Simulation summary

- Al2PtNi in #123: rSCAN density of states within about 0.2 eV of the Fermi level 0.401 states/eV per atom, mean Fermi velocity 6.869 10⁵ m/s
- Ga2AgPt4Fe in #123: LDA (remark: not the ground state) density of states within about 0.2 eV of the Fermi level 0.789 states/eV per atom, spin polarisation near the Fermi level -67.74 %, largest spin moment on one atom 2.791 μB, magnetocrystalline anisotropy (positive for an easy axis) -0.455 meV/atom, magnetocrystalline anisotropy per volume (positive for an easy axis) -5.003 MJ/m³, orbital moment of the most magnetic element 0.121 μB
- Ga2Al4IrCe in #123, at 6 GPa: PBEsol density of states within about 0.2 eV of the Fermi level 0.794 states/eV per atom
- La6Co2Pd in P-31m: PBEsol density of states within about 0.2 eV of the Fermi level 1.099 states/eV per atom, shear modulus (Hill average) 9.93 GPa, Young's modulus (Hill average) 25.82 GPa, elastic constant C11 41.60 GPa, elastic constant C12 14.90 GPa, elastic constant C13 12.04 GPa
- V4WC4N in R-3m: optB86b-vdW density of states within about 0.2 eV of the Fermi level 0.530 states/eV per atom
- Pt2Mo-type VNi2 in Immm, +3.6% biaxial strain in the (001) plane: r²SCAN density of states within about 0.2 eV of the Fermi level 0.934 states/eV per atom, mean Fermi velocity 3.298 10⁵ m/s, mean in-plane stress, positive in tension 13.81 GPa
- MoSi in #198: WC density of states within about 0.2 eV of the Fermi level 0.682 states/eV per atom
- PdCaPO6 in #149, on the lattice of BaPdPO6: HSE06 (remark: doubtful: the average over energy may be far from the value at the Fermi level itself, and can even change the other way) density of states within about 0.2 eV of the Fermi level 0.461 states/eV per atom
- Sb2InSn in P4/mmm, -3% biaxial strain in the (001) plane: r2SCAN-L (remark: doubtful: the k-mesh, or the interpolation on it, may be too coarse) density of states within about 0.2 eV of the Fermi level 0.478 states/eV per atom, mean Fermi velocity 9.151 10⁵ m/s
- SnAl5Sr4 in #38, on the lattice of Sr4Al5Ga: PBEsol density of states within about 0.2 eV of the Fermi level 0.575 states/eV per atom, shear modulus (Hill average) 25.02 GPa, Young's modulus (Hill average) 62.51 GPa, Poisson's ratio (Hill average) 0.249, longitudinal speed of sound in a polycrystal 4.651 km/s, transverse speed of sound in a polycrystal 2.688 km/s
- Mo4WNb2 in #42, at 6 GPa: PBEsol density of states within about 0.2 eV of the Fermi level 0.536 states/eV per atom
- Nd2Ni4AlSi3 in P-4m2: PBEsol density of states within about 0.2 eV of the Fermi level 1.574 states/eV per atom, spin polarisation near the Fermi level 59.41 %, largest spin moment on one atom 2.928 μB
- MgZnSiAl2 in I4mm, on the lattice of MgZnGaAl2: HSE06 density of states within about 0.2 eV of the Fermi level 0.345 states/eV per atom
- In5AuY3 in #189: r²SCAN density of states within about 0.2 eV of the Fermi level 0.437 states/eV per atom, shear modulus (Hill average) 34.93 GPa, Young's modulus (Hill average) 89.85 GPa, elastic constant C11 104.1 GPa, elastic constant C12 58.15 GPa, elastic constant C13 46.56 GPa
- IrBa2O4 in #139, +1.6% biaxial strain in the (100) plane, other dimensions held: r²SCAN density of states within about 0.2 eV of the Fermi level 0.522 states/eV per atom, mean in-plane stress, positive in tension 3.931 GPa
- Pt5Pd in #12: mBEEF density of states within about 0.2 eV of the Fermi level 1.677 states/eV per atom